Calculated properties

Crystal	Symmetry	Case	Method	Remark	Result
orthorhombic LaAuCuGa2 intermetallic	Cmme	zinc incorporated on the gold sublattice (Zn_{Au}), 1 in 6	r2SCAN+rVV10	-	substitution energy E_sub 0.24 eV
monoclinic AsBePSn	Cc	aluminum incorporated on the beryllium sublattice (Al_{Be}), 1 in 8	LDA	-	computed max. energy gap near EF 0.684 eV; computed E_LUMO − E_HOMO 0.000 eV
rhombohedral rubidium lanthanum chloride Rb3LaCl6	R-3	neutral lanthanum on the rubidium site (La_{Rb}) (site 2 of 2), 30-atom cell	PBEsol	-	computed E_LUMO − E_HOMO 0.083 eV
monoclinic As5Sc6Se	C2/m	-	PBEsol	-	formation enthalpy -1.50 eV/atom
In4Sn	P4/nbm	-	PET-OMAD-S (machine-learned potential)	-	atomic volume 27.1 Å³/atom
Zr6BiSb2O6	Fmmm	-	PBEsol	doubtful: it relaxed to a cell whose proportions differ from the given one's by over 8%	atomic volume 15.5 Å³/atom
tetragonal Ti5Ru4Zn intermetallic	P4/mmm	(101) surface plane, 9.0 Å film	r2SCAN+rVV10	-	near-Fermi-level density of states (DOS, window half-width ≈ 0.2 eV) 0.537 states/eV per atom
tetragonal Bi2ClEuO4	P4/mmm	neutral vacancy on the europium sublattice (V_{Eu}), 32-atom cell	HSE12s	-	total spin moment per cell 15 μ_B; highest spin magnetic moment among all atomic sites 5.969 μ_B
FeNi2	P-62m	neutral H interstitial, 27-atom cell	r2SCAN	-	displacement d_max of the most displaced host atom 0.047 Å
tetragonal Sc5Ru4In intermetallic	P4/mmm	(110) surface plane, 9.1 Å film	HSE06	-	computed band-gap energy 0.00 eV
triclinic BO3Sb	P-1	two-dimensional crystal, 2 layers	r2SCAN+D3(BJ)	-	electron affinity χ 2.57 eV
tetragonal SrAuZn3 intermetallic	I4mm	(100) surface plane, 6.4 Å film	HSE06	doubtful: it includes the strain energy of another functional's geometry	specific surface energy 0.77 J m⁻²